Simulation summary

With DFT-PBE, we obtain for NbRu2 [Fd-3m] a volume per atom of 16 Å³ per atom.
With DFT-PBEsol, we obtain for InAl₂AsBi₂ [Cm] a volume per atom of 30 Å³ per atom.
With DFT-PBEsol, we obtain for ordered Sn₀.₅Si₀.₅HfO₄ [Immm] a volume per atom of 11 Å³ per atom.
Calculations on ordered Sc₀.₇₅Al₀.₂₅N [P6̄m2] with DFT-PBEsol yield a volume per atom of 12 Å³ per atom.
Calculations on cuprite (Cu₂O) (+2% biaxial strain in the (111) plane) with DFT-PBE yield a lattice parameter a of 4.308 angstrom, a crystal density of 5.954 g cm⁻³, an average nearest-neighbor distance of 1.864 angstrom, a shortest Cu–neighbor distance in the first coordination shell of 1.859 angstrom, a maximum distance from Cu to its first-shell neighbors of 1.869 angstrom and a strain component in the direction normal to (111) of -3.411 %. When unstrained Cu2O (cubic, Pn-3m) is measured, a = 4.26 Å and the density is 6 g/cm³.
With DFT-PBE, we obtain for YScAl₂N₄ [Cmmm] (at 12 GPa) a volume per atom of 11 Å³ per atom.
With DFT-PBEsol, we obtain for ordered Sn₀.₇₅Ge₀.₂₅O₂ [P2] (remark: without LO-TO splitting) a highest phonon wavenumber at q = 0 (without LO–TO splitting) of 730 cm-1.
Calculations on SnSi6C3 [Cm] (+3.6% shear strain between [100] and [010]) with DFT-r2SCAN yield a calculated band gap of 0.0 eV.
With AM05, we obtain for SrMg₂N₂ [P4mm] (remark: doubtful) a directionally averaged hole effective mass (harmonic mean) of 1.140 m₀.
With DFT-PBEsol, we obtain for ordered Ba₀.₅Sr₀.₅TiO₃ [Cm] (-0.5% uniaxial strain along [100]) a calculated band gap of 2.0 eV. In experiments on Ba0.5Sr0.5TiO3 (alloy, Pm-3m), the optical gap is 3.05 eV (film, spin-coated at 5500 rpm on Si, annealed at 850 C, Tauc plot from reflectance).
With DFT-PBEsol, we obtain for Na4BaS2Br2 [P4/mmm] (on the lattice of Na4BaS2I2) (remark: without LO-TO splitting) a highest phonon wavenumber at q = 0 (without LO–TO splitting) of 270 cm-1.
Calculations on antiperovskite Fe₃GaC with MACE-MPA-0 (machine-learned potential) yield a bulk modulus B0 of 222 GPa.